Simulation summary

(10-11) α-titanium surface (space group P6_3/mmc, hexagonal), 15.4 Å thick film | DFT (PBEsol) | electronic density of states near the Fermi level (within about 0.2 eV) 1.487 states/eV per atom